DFT results

4H-SiC (P63mc), Co on Si's site, 4H polytype, charge -1, spin 2, on the hexagonal site of Si, about Cs symmetry, nucleus: C with 3 Si at 1.84 to 1.86 Å and 1 Co at 1.98 Å, 1.98 Å from the atom with the most spin, mean of 3 alike by HSE06 (remark: the ground state is unsure) => ¹³C isotropic hyperfine parameter a_iso 8.75 MHz, ¹³C anisotropic hyperfine parameter b (A∥ = a + 2b) 4.06 MHz, Voronoi atomic spin population ρ 0.181 electrons, s-orbital spin population in the atom's PAW sphere 0.007 electrons, PAW-sphere p spin population of the atom 0.087 electrons